Computed values

When tetragonal intermetallic Fe$_{2}$Pt$_{3}$Ni [P4/mmm] is calculated with PET-OMat-S (machine-learned potential), the elastic modulus C$_{44}$ is 104.2 GPa, the VRH Poisson's ratio is 0.289, the v$_{L}$ (polycrystal) is 4.323 km s⁻¹, the isotropic aggregate V$_{S}$ is 2.355 km s⁻¹ and the elastic Debye temperature θ$_{D}$ is 326.4 K.
When a (11-20) slab of Pt$_{2}$PdTe$_{6}$ (platinum palladium telluride) (~10 Å thick ({10-10} of the parent hexagonal lattice), outermost Te replaced by Se) is calculated with v2-sregTM, the WF is 5.37 eV.
We ran PBEsol on the (11-20) face of trigonal SrAl$_{2}$Ge$_{2}$O$_{8}$ [P-3] (8.0-Å-thick slab) and found that its EA is 4.09 eV.
When lead replacing calcium (Pb$_{Ca}$) (4-fold site) in orthorhombic Ca$_{5}$Sn$_{3}$H (calcium tin hydride) [Fmmm] (1/20 substitution) is calculated with PBEsol, the DOS within ~0.4 eV of E$_{F}$ is 0.407 states/eV per atom.
We ran r2SCAN on orthorhombic Ba$_{4}$FeCuO$_{4}$F$_{4}$ [Cmmm] and found that its density is 5.892 g/cc, its average nearest-neighbour interatomic distance is 2.363 Å, its lattice parameter along the a axis is 5.564 Å, its length of lattice vector b is 14.74 Å, its lattice parameter c is 5.557 Å and its average bond length from Cu to its 4 closest atoms is 2.022 Å.
When tetragonal Ti$_{2}$IrGe$_{2}$ (titanium iridium germanide) [P4/mnc] is calculated with PBEsol, the DOS within ~0.4 eV of E$_{F}$ is 0.650 states/eV per atom.
When the (10-10) face of trigonal intermetallic Ti$_{3}$Pd$_{4}$In$_{2}$ [P-3m1] (3.8-Å-thick slab) is calculated with PBEsol, the WF is 4.16 eV.
When the (11-20) face of hexagonal ZrFeSb (zirconium iron antimonide) [P6$_{3}$mc] (10.8-Å-thick slab) is calculated with r2SCAN, the specific surface energy is 1.33 J/m2.